[PBEsol] In₃BN₃P (P3m1), (112̄0)-plane biaxial strain: +2%, cell clamped out of plane (remark: doubtful: the smearing may have much effect on the result; without LO-TO splitting): highest optical phonon frequency at Γ = 849 cm⁻¹
[PBEsol] HfZrCuZn (P4mm) (remark: without LO-TO splitting): highest optical phonon frequency at Γ = 182 cm⁻¹
[rev-vdW-DF2] Sn2NbTe6 (C2/m) (remark: without LO-TO splitting): highest optical phonon frequency at Γ = 179 cm⁻¹
[PET-OMAD-S (machine-learned potential)] La₂ZrN₃ (P3̄m1) (remark: without LO-TO splitting): highest optical phonon frequency at Γ = 490 cm⁻¹